Calculated properties

Crystal	System	Functional	Median optical excitation energy [eV]	Strain energy Es [meV/atom]	Uniaxial stress (+ tensile, − compressive) [GPa]
γ-Bi2Sn2O7	+1% axial strain in the [110] direction	r2SCAN	6.523	0.740	2.028